First-principles data

| crystal | space group | functional | remark | formation energy [eV atom⁻¹] |
|---|---|---|---|---|
| AgLa₂C₃O₉F | P6̄m2, hexagonal | SevenNet-l3i5 (machine-learned potential) | - | -2.2 |
| zinc bismuth telluride (ZnBiTe) | Pmn2₁, orthorhombic | r2SCAN meta-GGA | - | 0.0 |
| nickel cobalt silicide (NiCo₂Si₂) | P3m1, trigonal | PET-OMat-S (machine-learned potential) | - | -0.4 |
| In₃AlGa₃SbAs₆ | Cm, monoclinic | DFT (PBEsol) | - | -0.2 |
| InAl₂ intermetallic | I4/mmm, tetragonal | rMS-RPBEl | doubtful: it includes the strain energy of another functional's geometry | 0.1 |
| YNiAl intermetallic | P6̄2m, hexagonal | DFT (PBEsol) | - | -0.6 |
| Fr2SnCl4 | I4/mmm | MS0 | - | -1.7 |
| calcium rhodium indium germanide (CaRh₃InGe) | P6̄m2, hexagonal | MS-PBEl | - | -0.5 |
| KAgF2 | P63/mmc | DFT (PBEsol) | - | -1.8 |
| Cu₂Al₂SeS₃ | C2, monoclinic | DFT (PBEsol) | - | -0.8 |
| HgCu2Bi | Pmmn | DFT (PBEsol) | - | 0.1 |
| ordered MgSe₀.₅Te₀.₅ | P4/mmm, tetragonal | RPA@r2SCAN | - | -1.2 |